First-principles data

PBE run on α-lead difluoride, biaxially strained by +1% in the (010) plane (remark: doubtful) finished: electron effective mass m* = 0.86 m₀
PBE run on TiSi₂O₆ (space group C2), biaxially strained by -0.75% in the (001) plane (remark: doubtful) finished: electron effective mass m* = 5.55 m₀
r²SCAN run on Ga5AlP5As (space group Cm), +1% biaxial strain in the (001) plane (remark: doubtful) finished: electron effective mass m* = 0.27 m₀
PBEsol run on trirutile magnesium ditantalate, [001] axis strained uniaxially by +1.2% (remark: doubtful: the k-points may have missed a band edge, or a crossing of bands) finished: electron effective mass m* = 1.24 m₀
PBE+D3(BJ) run on Rb₅PBr₂ (space group P4/mmm) finished: electron effective mass m* = 0.24 m₀
PBE+D3 run on Bi₂Te₂Se, 2D sheet, strained +1.5% along both in-plane axes finished: electron effective mass m* = 0.09 m₀
PBE run on Sc₂InGaS₆ (space group P3̄m1) finished: electron effective mass m* = 0.13 m₀
PBEsol run on Bi₄Sb₂Se₉, 2D sheet finished: electron effective mass m* = 0.11 m₀
PBEsol run on tungsten dinitride (space group Fd3̄m), [001] axis strained uniaxially by +1.5% finished: electron effective mass m* = 0.14 m₀
rev-vdW-DF2 run on SnGe₄STe₄ (space group R3m) finished: electron effective mass m* = 0.26 m₀
PBE+D4 run on NaAgO (space group I4/mmm) finished: electron effective mass m* = 0.54 m₀
PBE+D3(BJ) run on β-GaS (space group P63/mmc) (remark: doubtful) finished: electron effective mass m* = 0.58 m₀
optB88-vdW run on NaLiO (space group P63/mmc) finished: electron effective mass m* = 0.40 m₀
PBEsol run on Zr₃Ge₃N₈ (space group C2), biaxially strained by +0.5% in the (100) plane finished: electron effective mass m* = 0.60 m₀
PBEsol run on Ga₃P₂As (space group Cc) (remark: doubtful) finished: electron effective mass m* = 0.11 m₀
TPSS run on Hf2N2O (space group P-3m1) finished: electron effective mass m* = 0.52 m₀
PBE+U run on Mn₂ZrTiO₆ (space group R3) (remark: doubtful) finished: electron effective mass m* = 2.26 m₀
PBE run on ordered Sc₀.₈In₀.₂N (space group R3̄m) finished: electron effective mass m* = 0.39 m₀
GFN1-xTB (tight binding) run on WMo₃S₆Se₂ (space group Cm), pressure: 6 GPa (remark: doubtful) finished: electron effective mass m* = 0.79 m₀
PBEsol run on alpha-Ga₄GeO₈, biaxially strained by -2% in the (010) plane finished: electron effective mass m* = 0.27 m₀
PBEsol run on MgZnSSe (space group P3m1) finished: electron effective mass m* = 0.15 m₀
LDA run on Ga₂Al₂P₃As (space group Pm), +3.6% biaxial strain in (100), no Poisson relaxation finished: electron effective mass m* = 0.08 m₀
vdW-DF-cx run on Mg3Zn2Se5 (space group I4/mmm), at 20 GPa finished: electron effective mass m* = 0.29 m₀
vdW-DF-cx run on MgZn₂O₃ (space group Imm2), pressure: 15 GPa finished: electron effective mass m* = 0.25 m₀